compound  symmetry  case  functional  remark  result
monoclinic HfO2  P21/c  vanadium (V, which isn't a vacancy) on Hf's site, charge 0, spin 1/2, about C1 symmetry, nucleus: O with 1 V at 2.08 Å and 3 Hf at 2.15 to 2.25 Å, 2.08 Å from the atom with the most spin  r2SCAN on HSE06 geometries  -  ¹⁷O quadrupolar coupling constant CQ -1.89 MHz; Voronoi spin population of the atom -0.005 electrons
rutile TiO₂  P4₂/mnm  H–Ga defect pair (Hᵢ–Ga_Ti), charge -1, spin 1/2, about C1 symmetry, nucleus: O with 3 Ti at 1.87 to 2.04 Å, 2.04 Å from the atom with the most spin  DD-PBE0 on HSE06 geometries  the sign means little, as η is near 1  ¹⁷O quadrupolar coupling constant CQ 1.20 MHz
beta-Ga2O3  C2/m  Fe on Ga's site next to Mg on Ga's site, charge 0, spin 2, on the Ga site with 6 O at a mean 2.00 Å and the Ga site with 6 O at a mean 2.00 Å, about C1 symmetry, nucleus: O with 2 Ga at 1.83 to 1.84 Å and 1 Fe at 1.97 Å, 1.97 Å from the atom with the most spin  r2SCAN on HSE06 geometries  -  ¹⁷O quadrupolar coupling constant CQ 5.59 MHz; Voronoi spin population of the atom 0.152 electrons
hafnon (HfSiO₄)  -  La–La defect pair (LaHf–LaHf), charge -1, spin 1/2, about C2h symmetry, nucleus: O with 1 Si at 1.61 Å, 1 Hf at 2.16 Å and 1 La at 2.27 Å, 4.18 Å from the atom with the most spin, mean of 2 alike  r2SCAN on HSE06 geometries  the sign means little, as η is near 1  ¹⁷O quadrupolar coupling constant CQ -2.38 MHz
zircon (ZrSiO₄)  -  H–vacancy defect pair (Hᵢ–Va_O), charge -2, spin 1/2, about C1 symmetry, nucleus: O with 1 Si at 1.72 Å and 2 Zr at 2.11 to 2.23 Å, 3.81 Å from the atom with the most spin  PBEsol on HSE06 geometries  the sign means little, as η is near 1  ¹⁷O quadrupolar coupling constant CQ -2.44 MHz
ZrHfO₄  Pc  Ti–F defect pair (TiHf–FO), polar orthorhombic phase, Hf and Zr in alternate (001) planes, charge 0, spin 1/2, on the O site with 2 Hf and 1 Zr at a mean 2.11 Å, about C1 symmetry, nucleus: O with 1 Ti at 2.10 Å, 2 Zr at 2.12 to 2.25 Å and 1 Hf at 2.21 Å, 2.1 Å from the atom with the most spin  r2SCAN on HSE06 geometries  -  ¹⁷O quadrupolar coupling constant CQ -0.80 MHz; Voronoi spin population of the atom 0.017 electrons
alpha-Al2O3  R-3c  Cl on O's site next to Si on Al's site, charge +1, spin 1/2, about C1 symmetry, nucleus: O with 1 Si at 1.73 Å and 3 Al at 1.87 to 2.18 Å, 1.73 Å from the atom with the most spin  r2SCAN on HSE06 geometries  this charge is never the stable one  ¹⁷O quadrupolar coupling constant CQ -3.32 MHz; Voronoi spin population of the atom 0.046 electrons
α-quartz SiO₂  -  Zr–Hf defect pair (ZrSi–HfSi), charge +1, spin 1/2, about C1 symmetry, nucleus: O with 1 Si at 1.62 Å and 1 Zr at 1.90 Å, 2.52 Å from the atom with the most spin  r2SCAN on HSE06 geometries  -  ¹⁷O quadrupolar coupling constant CQ -2.40 MHz; Voronoi spin population of the atom 0.050 electrons
monoclinic ZrO₂  P2₁/c  Y–Nb defect pair (YZr–NbZr), charge -1, spin 1/2, about C1 symmetry, nucleus: O with 1 Nb at 2.01 Å, 1 Zr at 2.02 Å and 1 Y at 2.19 Å, 2.01 Å from the atom with the most spin  r2SCAN on HSE06 geometries  -  ¹⁷O quadrupolar coupling constant CQ 1.71 MHz; Voronoi spin population of the atom 0.009 electrons
MgO  Fm-3m  Ti on Mg's site, charge 0, spin 1, about C2h symmetry, nucleus: O with 5 Mg at 2.07 to 2.12 Å and 1 Ti at 2.14 Å, 2.14 Å from the atom with the most spin, mean of 4 alike  r2SCAN on HSE06 geometries  -  ¹⁷O quadrupolar coupling constant CQ 0.51 MHz; Voronoi spin population of the atom 0.034 electrons
hexagonal La₂O₃  -  Sb substitutional on La (SbLa), charge +1, spin 1/2, about C3v symmetry, nucleus: O with 5 La at 2.44 to 2.82 Å, 3.21 Å from the atom with the most spin, mean of 3 alike  r2SCAN on HSE06 geometries  this charge is never the stable one  ¹⁷O quadrupolar coupling constant CQ 0.77 MHz; Voronoi spin population of the atom 0.034 electrons
rutile SnO2  P42/mnm  Ga on Sn's site next to Sb on Sn's site, charge +1, spin 1/2, about Cs symmetry, nucleus: O with 1 Ga at 2.16 Å and 2 Sn at 2.18 to 2.21 Å, with the most spin  r2SCAN on HSE06 geometries  -  ¹⁷O quadrupolar coupling constant CQ -8.99 MHz; Voronoi spin population of the atom 0.705 electrons